Calculated properties

Formula & Space group & Method & Result \\
\hline
MgTiCoPt & F-43m & DFT (r2SCAN) & E_f -0.6 eV per atom \\
C16H20Cl2CuN8O6 & P-1 & r2SCAN+rVV10 & conduction-band effective mass at 17° from [110] 35 m0 \\
(C6H10N2)Cl2 & P-1 & hybrid DFT (HSE06) & theoretical lowest direct bandgap 5.25 eV; theoretical band-gap energy (incl. SOC) 5.00 eV \\
CaCu8Zn3 & P3m1 & DFT (r2SCAN) & E_f 0.0 eV per atom \\
C16H8S3 & Pmn21 & r2SCAN+rVV10 & elastic stiffness C11 49.6 GPa; elastic stiffness C12 10.2 GPa; elastic stiffness C13 6.6 GPa; elastic stiffness C22 19.1 GPa; elastic stiffness C23 7.6 GPa; elastic stiffness C33 18.1 GPa \\
Ti3Cu2O & P4132 & DFT (r2SCAN) & Cu quadrupolar coupling magnitude 4.99 MHz; highest NQR transition frequency for Cu 2.56 MHz; EFG Vzz (O) 1.41 ×10²¹ V/m²; EFG asymmetry (O) 0.01; O quadrupolar coupling magnitude 0.871 MHz; highest NQR transition frequency for O 0.261 MHz \\
Zr3Ni7P4 & C2/m & DFT (r2SCAN) & Zr 4d orbital occupancy per atom 3.2; occupied Zr 4d band centre relative to EF -3.31 eV; Ni 3d orbital occupancy per atom 8.8; occupied Ni 3d band centre relative to EF -2.43 eV; P 3p orbital occupancy per atom 3.9; occupied P 3p band centre relative to EF -5.32 eV \\
Nb12RhAu3 & Pmmm & DFT (r2SCAN) & density of states at the Fermi level with spin-orbit coupling 1.30 per eV per atom \\
HgPtRb2H6 & P-3m1 & r2SCAN+rVV10 & average volume per atom 22 Å3/atom \\
Mn3KCs4Br12 & Im-3m & r2SCAN+U+rVV10 & intraband plasma frequency 0.96 eV; rms Fermi velocity ⟨v_F²⟩^(1/2) 1.85 ×10⁵ m/s; ρ0 × λ 106 ×10⁻¹⁶ Ω m²; spin polarization of the current 100 % \\
In2RuLa8 & C2/m & DFT (r2SCAN) & In quadrupolar coupling magnitude 95.7 MHz; highest NQR transition frequency for In 14.6 MHz \\
double perovskite cesium sodium yttrium chloride & - & r2SCAN+rVV10 & elastic stiffness C11 50.9 GPa; elastic stiffness C12 11.4 GPa; elastic stiffness C44 11.4 GPa \\
AgLaO3 & R-3c & DFT (r2SCAN) & Ag 4d orbital occupancy per atom 9.1; occupied Ag 4d band centre relative to EF -4.73 eV; La 5d orbital occupancy per atom 1.1; occupied La 5d band centre relative to EF -3.48 eV; La 4f orbital occupancy per atom 0.2; occupied La 4f band centre relative to EF -2.73 eV \\
C6H2Ag2N2O4 & P4_3 & r2SCAN+rVV10 & energy separation between the two highest valence bands 0.00 eV \\
ScSrGe & P4/nmm & DFT (r2SCAN) & imaginary part of the interband dielectric function at 0.5 eV 10; imaginary part of the interband dielectric function at 0.75 eV 9.0; imaginary part of the interband dielectric function at 1 eV 9.8; imaginary part of the interband dielectric function at 1.25 eV 6.7; imaginary part of the interband dielectric function at 1.5 eV 8.3; imaginary part of the interband dielectric function at 2 eV 16 \\
InLa5S4 & I4/m & r2SCAN+rVV10 & S quadrupolar coupling magnitude 1.13 MHz; highest NQR transition frequency for S 0.568 MHz \\
V2ZrCaO7 & C2 & r2SCAN+U shifted to the HSE06 gap & static refractive index n(0) 2.17; high-frequency dielectric constant 4.70; refractive index n (λ = 589 nm) 2.45; birefringence Δn at long wavelengths 0.483; refractive-index anisotropy at 589 nm 1.001; direct absorption edge (α = 1 μm⁻¹) 2.51 eV \\
AuPdSb4 & P2_1/c & DFT (r2SCAN) & modulus of rigidity (G) 38.2 GPa; elastic modulus 100 GPa; ν 0.31; theoretical density 9.03 g/cm3; bulk modulus 87.4 GPa; universal anisotropy index A^U 0.44 \\
V2CoRaNa2O8 & P-3 & r2SCAN+U & magnetization M 0.2 μB/atom \\
Ru2NiSc3 & P4/mmm & DFT (r2SCAN) & compression modulus 139 GPa \\
Mg3Sc4 & I4/mmm & DFT (r2SCAN) & intraband plasma frequency 3.04 eV; rms Fermi velocity ⟨v_F²⟩^(1/2) 4.08 ×10⁵ m/s; ρ0 × λ 24.6 ×10⁻¹⁶ Ω m²; ħω_p,min 0.60 eV; maximum plasma energy ħω_p 3.70 eV; electrical resistivity times electron mean free path (ρ·λ) for transport along the best axis 16.7 ×10⁻¹⁶ Ω m² \\
In6NiMgBa2 & R-3m & DFT (r2SCAN) & E_f -0.4 eV per atom \\
CuBa8Si16 & Pm & DFT (r2SCAN) & compression modulus 34 GPa \\
Li3Ba2CdBi4 & P-4m2 & r2SCAN+rVV10 & mean net atomic charge of Li from Bader analysis 0.86 e; mean net atomic charge of Ba from Bader analysis 1.28 e; mean net atomic charge of Cd from Bader analysis 0.11 e; mean net atomic charge of Bi from Bader analysis -1.31 e \\
Ni9MgLa2 & R3m & DFT (r2SCAN) & La 5d orbital occupancy per atom 2.8; occupied La 5d band centre relative to EF -2.87 eV; La 4f orbital occupancy per atom 0.3; occupied La 4f band centre relative to EF -1.83 eV; Ni 3d orbital occupancy per atom 8.9; occupied Ni 3d band centre relative to EF -1.84 eV \\
Co2GeAs & P2_1/c & DFT (r2SCAN) & Co 3d orbital occupancy per atom 8.0; occupied Co 3d band centre relative to EF -1.87 eV; Ge 4s orbital occupancy per atom 1.5; occupied Ge 4s band centre relative to EF -8.97 eV; Ge 4p orbital occupancy per atom 2.8; occupied Ge 4p band centre relative to EF -3.85 eV \\
La2Se2S & Ibam & r2SCAN+rVV10 shifted to the HSE06 gap & refractive index along the a axis at 589 nm 2.77; RI at 589 nm (along b) 2.83; refractive index along the c axis at 589 nm 2.80 \\
RbFrAs3 & Fmmm & r2SCAN+rVV10 & energy separation between the two highest valence bands 0.69 eV \\
Pd2Ag5Au4 & P2/m & DFT (r2SCAN) & mean imaginary part of the interband dielectric function from 800 to 2500 nm 30 \\
C13H10N2O4 & P21 & r2SCAN+rVV10 & hull distance 331 meV atom⁻¹; cohesive energy 5.16 eV per atom; theoretical density 1.56 g/cm3 \\
GaCoMg & Imma & DFT (r2SCAN) & CIELAB lightness 79; CIELAB a* (+ red, − green) 1; color parameter b* 4; chroma (C*ab) 4 \\
BiIn2Se4I & Pnma & r2SCAN+rVV10 shifted to the HSE06 gap & refractive index along the a axis at 589 nm 3.45; RI at 589 nm (along b) 3.46; refractive index along the c axis at 589 nm 3.22 \\